[PBEsol] HfO2 structure no. 627913 (polar orthorhombic, atoms inserted: 1 Al, 1 La and 1 O, atoms removed: 2 Hf, defect charge: −2): E_rel (start = 0) = -0.52 eV
[PBEsol] Cu(100) surface with an additional 1 Cu and 2 Si (configuration 747941): E_rel (start = 0) = 0.21 eV
[r2SCAN meta-GGA] Si: silicon with 4 Si added, in charge state +2, structure aa3b36: E_rel (start = 0) = -0.61 eV
[r2SCAN meta-GGA] 1L-WS2 (+1 Au, +1 P, +1 W, −2 S), config. 218129: E_rel (start = 0) = -1.01 eV
[r2SCAN meta-GGA] Ge: the Ge(001) surface with 1 O, 2 P and 2 H added, structure 4b2bb1: E_rel (start = 0) = -0.55 eV
[PBEsol] SiO2: α-quartz with 2 O added, structure bc11dd: E_rel (start = 0) = -2.28 eV
[PBEsol] GaN: GaN with 3 Be and 2 H added, and 3 Ga removed, in charge state −1, structure f7a833: E_rel (start = 0) = -1.50 eV
[r2SCAN meta-GGA] SiC: 4H-SiC with 2 N and 1 O added, and 1 C and 1 Si removed, in charge state −1, structure 0ed1e1: E_rel (start = 0) = -3.93 eV
[PBEsol] AlN: AlN with 1 C and 2 O added, and 2 N removed, in charge state −2, structure fee380: E_rel (start = 0) = -0.43 eV
[PBEsol] Al2O3: the α-Al2O3(0001) surface with 1 Cl, 1 F and 2 H added, and 1 O removed, structure b498be: E_rel (start = 0) = -0.09 eV